Q: What does PET-OMat-S (machine-learned potential) give for Ti2GaB6 (space group R-3m)?
A: The elastic stiffness coefficient c<sub>44</sub> is 140.8 GPa, the ν<sub>H</sub> is 0.209, the aggregate compressional wave velocity V<sub>P</sub> is 9.909 km/s, the transverse wave speed c<sub>T</sub> in a polycrystalline solid is 6.011 km/s and the Debye temperature from elastic constants is 956.9 K.

Q: What does r2SCAN+rVV10 give for GeAs<sub>2</sub>STe<sub>3</sub> (space group R3m, no. 160) (on the lattice of GeSb2STe3)?
A: The average nearest-neighbor distance ⟨d<sub>NN</sub>⟩ is 2.825 angstrom and the mean bond length between the As site and its 6 nearest neighbours is 2.838 angstrom.

Task: estimate the DFT (r2SCAN) result for In4BiSb3 (space group P-43m) (+0.8% uniaxial strain along [001]).
Answer: wavenumber of the lowest-lying optical phonon at the Brillouin zone centre (negative if imaginary) 33.76 cm-1

Q: What does PET-OMat-S (machine-learned potential) give for HfTi<sub>2</sub>Zn<sub>3</sub> (space group P4/mmm, no. 123) (remark: without LO-TO splitting)?
A: The highest Γ-point phonon frequency is 240 cm-1.

Q: What does DFT (r2SCAN) give for Ba<sub>4</sub>Hg (space group I4/m, no. 87)?
A: The average DOS within approximately ±0.2 eV of the Fermi level is 1.113 states/eV per atom.

Q: What does HISS give for TaGe (space group I41md) (on the lattice of TaP)?
A: The wavenumber of the lowest-lying optical phonon at the Brillouin zone centre (negative if imaginary) is 104.8 cm-1.

Task: estimate the hybrid DFT (HSE06) result for Rb<sub>2</sub>LiIrI<sub>6</sub> (space group P-3m1, no. 164) (at 2 GPa).
Answer: calculated direct gap E<sub>g</sub>,dir 2.502 eV

Task: estimate the hybrid DFT (HSE06) result for CdHg<sub>2</sub>Mn<sub>2</sub>O<sub>5</sub> (space group R3m, no. 160) (remark: doubtful: it includes the strain energy of another functional's geometry).
Answer: formation energy -0.96 eV per atom

Task: estimate the hybrid DFT (HSE06) result for K<sub>2</sub>CaH<sub>3</sub>F (space group Immm, no. 71) (-0.5% biaxial strain in the (001) plane).
Answer: wavenumber of the lowest-lying optical phonon at the Brillouin zone centre (negative if imaginary) 63.61 cm-1

Q: What does DFT (r2SCAN) give for MgCdZn2O4 (space group I-4m2) (+2% biaxial strain in the (001) plane)?
A: The E<sub>strained</sub> − E<sub>unstrained</sub> is 5.372 meV atom⁻¹ and the mean in-plane stress (negative in compression) is 3.996 GPa.

Task: estimate the PBEsol+DMFT result for Cu2CoBr4 (space group I-42m).
Answer: maximum PM-phase persistent d-shell moment 2.903 μB and maximum instantaneous local moment of a d shell 2.923 μB

Task: estimate the DFT (PBEsol) result for Ca<sub>3</sub>S<sub>2</sub>Te (space group P-3m1, no. 164).
Answer: effective mass of electrons 0.38 mₑ

Task: estimate the DD-RSH-CAM result for NaK<sub>3</sub>S<sub>2</sub> (space group P-4m2, no. 115).
Answer: calculated band-gap energy 4.40 eV

Q: What does hybrid DFT (HSE06) give for CsLi2ScBr6 (space group R-3)?
A: The calculated band-gap energy is 4.71 eV.

Q: What does hybrid DFT (HSE06) give for cubic copper nitride (+1.5% biaxial strain in the (001) plane)?
A: The theoretical density is 5.965 g/cc, the average nearest-neighbor distance ⟨d<sub>NN</sub>⟩ is 1.917 angstrom, the shortest N–neighbor distance in the first coordination shell is 1.897 angstrom, the maximum first-shell bond length around nitrogen is 1.938 angstrom and the relative change in the (001) interplanar spacing is -0.652 %.
Experiment gives unstrained Cu3N (D0_9, Pm-3m) a density of 5.84 g/cm³.

Q: What does DFT (r2SCAN) give for Mg2Si (space group Fm-3m) (+1.5% shear strain between [001] and [110])?
A: The average nearest-neighbor distance ⟨d<sub>NN</sub>⟩ is 2.724 angstrom, the shortest Si–neighbor distance in the first coordination shell is 2.724 angstrom and the maximum first-shell bond length around silicon is 2.757 angstrom.

Q: What does PET-OMAD-S+D3(BJ) (machine-learned potential) give for BaMgPH (space group P6<sub>3</sub>mc, no. 186) (-3% biaxial strain in the (0001) plane, other dimensions held)?
A: The E<sub>strained</sub> − E<sub>unstrained</sub> is 16.46 meV atom⁻¹ and the mean in-plane stress (negative in compression) is -4.458 GPa.

Task: estimate the DFT (r2SCAN) result for ZrRhPdCu (space group Pmmm, no. 47) (on the lattice of ZrRhPdAu).
Answer: wavenumber of the lowest-lying optical phonon at the Brillouin zone centre (negative if imaginary) 109.9 cm-1

Q: What does RPA@r2SCAN give for LiTiNO (space group P-6m2, no. 187)?
A: The formation energy is -1.99 eV per atom.

Task: estimate the rVV10 result for VSn2Se4Te2 (space group C2/m) (remark: not the ground state).
Answer: formation energy -0.29 eV per atom

Task: estimate the CHGNet 0.3.0 (machine-learned potential) result for Na<sub>2</sub>Rh (space group Fm-3m, no. 225) (at 2 GPa) (remark: without LO-TO splitting).
Answer: highest Γ-point phonon frequency 182 cm-1

Task: estimate the DFT (PBEsol) result for Hg<sub>7</sub>S<sub>2</sub>Se<sub>3</sub>Te<sub>2</sub> (space group R3m, no. 160).
Answer: wavenumber of the lowest-lying optical phonon at the Brillouin zone centre (negative if imaginary) 12.84 cm-1

Task: estimate the r2SCAN+D3(BJ)-ATM+SOC result for In<sub>3</sub>Ga<sub>3</sub>As<sub>4</sub>P<sub>2</sub> (space group P3m1, no. 156) (remark: doubtful: the gap is so narrow that the bands may be inverted).
Answer: effective mass of electrons 0.05 mₑ

Task: estimate the MACE-MPA-0 (machine-learned potential) result for Mg<sub>2</sub>PbSnSe<sub>4</sub> (space group Pmm2, no. 25).
Answer: formation energy -0.82 eV per atom